DFT results

* triclinic AlInGa4P3As3 in #1: PBEsol volume 22.2 A^3/atom
* monoclinic W3Mo4 in #12: PBEsol volume 15.5 A^3/atom